crystal & system & functional & remark & initial-state ΔBE(Zn 1s) vs. the Zn mean in the defect-free film [eV] & initial-state zinc 1s core-electron binding energy minus that of the same atom without the defect [eV] \\
\hline
reduced-density amorphous InGaZnO₄ (ρ = 5.24 g cm⁻³) & Zn atom (bonded to 3 O; to 4 O without the defect; 2.39 Å from the defect) at an O vacancy holding one H (charge -1; as H on metal; the missing O was bonded to 2 Ga and 1 Zn; nearest metals Ga at 1.8 Å, Ga at 1.9 Å, Zn at 2.4 Å, Zn at 3.1 Å and Zn at 3.3 Å) & r2SCAN & not checked against measurements; a learned potential made the glass; metals trap two of the electrons, and in HSE06 such forms are almost never as stable as charge +1; without the cell's charged background, about 0.2 eV higher per unit of positive charge; with the core hole its sign may differ & 0.76 & 1.03 \\